Crystal & Space group & Case & Method & Remark & Result \\
\hline
orthorhombic Hf$_{3}$Pt$_{3}$CuInSn$_{2}$ & Imm2 & - & r²SCAN & - & bulk modulus K 155 GPa \\
NbGe2 & P6222 & interstitial H & revTPSS & in a cell of 9 atoms & binding energy E$_{b}$ of one inserted H atom -0.90 eV; ΔV on adding one H atom 3.5 Å^3 \\
B4CuLi4 & P-3m1, No. 164 & - & r²SCAN+rVV10 & - & net spin moment 0.00 Bohr magnetons per atom \\
CaLuYO4 & Pnma & - & HSE & - & calculated band gap with SOC 5.05 eV \\